Simulation summary

According to PBEsol, CuSc5Se6S2 (R3m, rhombohedral) (-1% (0001) biaxial strain) has an energy difference ΔE with respect to the unstrained lattice of 1.514 meV atom⁻¹ and an average in-plane stress (tensile positive) of -1.006 GPa.
According to PET-OMAD-S (machine-learned potential), rock-salt TiC (Fm-3m) (-1% uniaxial strain along [110]) has an energy difference ΔE with respect to the unstrained lattice of 1.184 meV atom⁻¹ and a uniaxial stress σ (positive in tension) of -3.775 GPa.
According to MACE-MPA-0 (machine-learned potential), 4H-silicon carbide (sheared by +1.2% between the [1-100] and [0001] axes) has an energy difference ΔE with respect to the unstrained lattice of 0.642 meV atom⁻¹ and a shear stress component of 1.620 GPa.
At the HSE06 level, Pt3Fe (I4/mmm, tetragonal) (-0.75% (001) biaxial strain) (remark: doubtful) shows an energy difference ΔE with respect to the unstrained lattice of 1.289 meV atom⁻¹ and an average in-plane stress (tensile positive) of -1.712 GPa.
According to MEAM (force field), PdY8 (P-62m, hexagonal) (-0.8% (0001) biaxial strain) has an energy difference ΔE with respect to the unstrained lattice of 1.030 meV atom⁻¹ and an average in-plane stress (tensile positive) of -0.671 GPa.
At the SevenNet-0 (machine-learned potential) level, Cd5Zn2Se7 (R3m) (+1.5% biaxial strain in the (0001) plane) shows an energy difference ΔE with respect to the unstrained lattice of 2.962 meV atom⁻¹ and an average in-plane stress (tensile positive) of 1.112 GPa.
At the PBEsol level, wolframite-type magnesium tungstate (+1% (001) biaxial strain) shows an energy difference ΔE with respect to the unstrained lattice of 1.474 meV atom⁻¹ and an average in-plane stress (tensile positive) of 2.442 GPa.
At the PET-OMAD-S (machine-learned potential) level, MnP-type nickel monosilicide (Pnma, orthorhombic) (sheared by +5.4% between the [001] and [100] axes) shows an energy difference ΔE with respect to the unstrained lattice of 13.58 meV atom⁻¹ and a shear stress component of 6.871 GPa.
At the r2SCAN level, pyrochlore yttrium ruthenate (-2% (001) biaxial strain) (remark: doubtful) shows an energy difference ΔE with respect to the unstrained lattice of 11.32 meV atom⁻¹.
According to MACE-MPA-0+D3(BJ) (machine-learned potential), SnIBr2 (C2/m, monoclinic) (-3% (001) biaxial strain) has an energy difference ΔE with respect to the unstrained lattice of 5.497 meV atom⁻¹ and an average in-plane stress (tensile positive) of -0.756 GPa.
At the PET-MAD-S 1.6+D3(BJ) (machine-learned potential) level, ZnCdMg2Te4 (I-42m, tetragonal) (-2% (001) biaxial strain) shows an energy difference ΔE with respect to the unstrained lattice of 3.542 meV atom⁻¹ and an average in-plane stress (tensile positive) of -0.876 GPa.
According to PET-OMAD-S (machine-learned potential), Si5C (P2/m, monoclinic) ((001) biaxial strain, ε∥ = -2.25%, ε⊥ = 0) has an energy difference ΔE with respect to the unstrained lattice of 13.69 meV atom⁻¹ and an average in-plane stress (tensile positive) of -6.241 GPa.
According to r2SCAN, wurtzite indium nitride (P63mc, hexagonal) (+0.75% (0001) biaxial strain) has an energy difference ΔE with respect to the unstrained lattice of 1.278 meV atom⁻¹ and an average in-plane stress (tensile positive) of 1.917 GPa.
According to MACE-MPA-0 (machine-learned potential), Np3Se4 (I-43d, cubic) (+2.4% [001] uniaxial strain) has an energy difference ΔE with respect to the unstrained lattice of 5.214 meV atom⁻¹ and a uniaxial stress σ (positive in tension) of 2.867 GPa.
At the EAM (force field) level, Au (Fm-3m) (+1.5% biaxial strain in the (111) plane, other dimensions held) shows an energy difference ΔE with respect to the unstrained lattice of 8.215 meV atom⁻¹ and an average in-plane stress (tensile positive) of 4.954 GPa.
According to SevenNet-l3i5 (machine-learned potential), Co3N (P6322) (-0.8% biaxial strain in the (10-10) plane) has an energy difference ΔE with respect to the unstrained lattice of 0.634 meV atom⁻¹ and an average in-plane stress (tensile positive) of -1.263 GPa.
At the PET-OMAD-S (machine-learned potential) level, Ta5Ti2 (I4/mmm, tetragonal) (-1.2% (100) biaxial strain) shows an energy difference ΔE with respect to the unstrained lattice of 1.689 meV atom⁻¹ and an average in-plane stress (tensile positive) of -1.390 GPa.
According to TM, Ta2HgO6 (P42/mnm, tetragonal) (-3% (001) biaxial strain) has an energy difference ΔE with respect to the unstrained lattice of 16.96 meV atom⁻¹ and an average in-plane stress (tensile positive) of -6.800 GPa.
At the PBEsol level, Hg3Zn2Se5 (Cm) (+3% uniaxial strain along [100], other dimensions held) shows an energy difference ΔE with respect to the unstrained lattice of 6.363 meV atom⁻¹ and a uniaxial stress σ (positive in tension) of 2.654 GPa.
According to PET-OMat-S (machine-learned potential), Co2Ge (dicobalt germanide) (Pnma, orthorhombic) (-1.6% [010] uniaxial strain) has an energy difference ΔE with respect to the unstrained lattice of 2.114 meV atom⁻¹ and a uniaxial stress σ (positive in tension) of -3.662 GPa.
According to rev-vdW-DF2, Ge4Sb2S7 (R-3m, rhombohedral) (-1% [1-100] uniaxial strain) has an energy difference ΔE with respect to the unstrained lattice of 0.643 meV atom⁻¹ and a uniaxial stress σ (positive in tension) of -0.893 GPa.
According to r2SCAN, NbHf3CN3 (Amm2, orthorhombic) (-1.5% (001) biaxial strain) (remark: doubtful) has an energy difference ΔE with respect to the unstrained lattice of 11.54 meV atom⁻¹.
At the vdW-DF-cx level, TaP (I41md) (-1.5% biaxial strain in the (100) plane) shows an energy difference ΔE with respect to the unstrained lattice of 7.654 meV atom⁻¹ and an average in-plane stress (tensile positive) of -5.343 GPa.
At the MACE-MPA-0 (machine-learned potential) level, HfSiO4 (hafnium silicate) (Cmmm, orthorhombic) ((010) biaxial strain, ε∥ = +2.4%, ε⊥ = 0) shows an energy difference ΔE with respect to the unstrained lattice of 24.02 meV atom⁻¹ and an average in-plane stress (tensile positive) of 14.86 GPa.